First-principles data

crystal, symmetry, theory, field gradient Vzz (Na) [×10²¹ V/m²], field gradient's asymmetry (Na), quadrupole coupling size (Na) [MHz], highest NQR line (Na) [MHz], field gradient Vzz (Ra) [×10²¹ V/m²], field gradient's asymmetry (Ra)
NaRaSc(BO3)2, R-3, r2SCAN, 2.29, 0.00, 5.75, 2.87, 17.9, 0.00